AsGa3NP (Cm, No. 8), under biaxial strain of +1% in the (001) plane by PET-MAD-S 1.6 (machine-learned potential) → strain energy per atom 1.909 meV per atom, average in-plane stress (σ_xx + σ_yy)/2 (tensile > 0) 1.721 GPa
HfN5Ti2Zr2 (Immm, No. 71), ε_biax = +1% in the (001) plane, all other strains zero by PET-OMat-S (machine-learned potential) → strain energy per atom 3.969 meV per atom, average in-plane stress (σ_xx + σ_yy)/2 (tensile > 0) 5.568 GPa
AlHgInTe4 (I-4, No. 82), -1.2% uniaxial strain parallel to [110] by PBEsol → strain energy per atom 0.763 meV per atom, tension-positive uniaxial stress -0.581 GPa
HfO4Sn (P-3m1, No. 164), under biaxial strain of +1% in the (0001) plane by PBE+D3(BJ) → strain energy per atom 3.186 meV per atom, average in-plane stress (σ_xx + σ_yy)/2 (tensile > 0) 3.893 GPa
O3PbZr (Amm2, No. 38), under biaxial strain of +2% in the (001) plane by PET-MAD-S 1.6 (machine-learned potential) → strain energy per atom 9.634 meV per atom, average in-plane stress (σ_xx + σ_yy)/2 (tensile > 0) 5.165 GPa
CIn2S (P3m1, No. 156), under biaxial strain of -1% in the (0001) plane by MACE-MPA-0 (machine-learned potential) → strain energy per atom 1.566 meV per atom, average in-plane stress (σ_xx + σ_yy)/2 (tensile > 0) -1.227 GPa
ordered Pt2Ge0.25Si0.75 (P2/m, No. 10), under biaxial strain of +0.5% in the (001) plane by PET-OMAD-S (machine-learned potential) → strain energy per atom 0.680 meV per atom, average in-plane stress (σ_xx + σ_yy)/2 (tensile > 0) 1.377 GPa
MoSeTe (P-6m2), +2.25% uniaxial strain along [1-100], other dimensions held by PBE+D3(BJ) → strain energy per atom 4.927 meV per atom, tension-positive uniaxial stress 3.356 GPa